- MgSb₂I₂ [R-3m, #166]: HSE06+D3 volume 32.6 Å^3/atom
- Cs3TaSb8 [C2], (021) surface: r2SCAN+rVV10 (remark: perhaps lowered by a distortion) surface energy per unit area 0.20 J m⁻²
- PtSi₂ [Pnnm, #58]: DFT (r2SCAN) modulus of rigidity 79 GPa, Young modulus 203 GPa
- Sc3AsSe3 [I4132], (100) surface: r2SCAN+rVV10 E_vac − E_VBM 5.13 eV
- BeIn2SnAs2P2 [Fmm2]: Kwant, on bands from HSE06 with spin-orbit coupling peak forward tunneling current density 3.5 log₁₀ of A/cm², zero-bias specific tunnel resistance -5 log₁₀ of Ω cm², tunnel current density J_tun at a reverse voltage of 0.3 V 5.1 log₁₀ of A/cm²
- BiAsO₃ [Pc, #7]: r2SCAN+D4 min. optical phonon freq. (Γ point) 25 cm⁻¹, highest zone-centre phonon wavenumber with the longitudinal-optical (LO) correction 751 cm⁻¹, smallest principal static dielectric constant 10.32
- Zn₂Ge₅N₈ [P2₁/m, #11]: DFT (r2SCAN) volume 11.7 Å^3/atom
- Pb₂HfTiO₆ [Pc, #7]: hybrid DFT (HSE06) calculated band-gap energy 3.84 eV